Calculated properties

formula  symmetry  theory  shear modulus [GPa]  Young's modulus of elasticity [GPa]  lab value
rock salt potassium bromide  -  r²SCAN+rVV10  9  24  shear modulus = 7.83 GPa (rock salt, 298 K, Hill average of single-crystal constants, ultrasonic pulse), Young's modulus = 26.9 GPa (cubic, single crystal)
CaCo2Si2  I4/mmm  DFT (r2SCAN)  90  217  -
Zn2BeF6  P-31m  r²SCAN+rVV10  51  136  -
Tl2SnSe2  P-3m1  r²SCAN+rVV10  14.4  36.9  -